Calculated properties

NbWSe2Te2 in P3m1, +3% biaxial strain in the (0001) plane
functional: rev-vdW-DF2
average volume per atom: 25 Å^3/atom

InSbTe3 in Immm, at 4 GPa
functional: DFT (LDA)
average volume per atom: 28 Å^3/atom

GeSnN2 in R-3m, at 5 GPa
functional: DFT (LDA)
average volume per atom: 12 Å^3/atom

LaYPt4Ga4 in P4mm, at 4 GPa
functional: PET-OMat-S (machine-learned potential)
average volume per atom: 19 Å^3/atom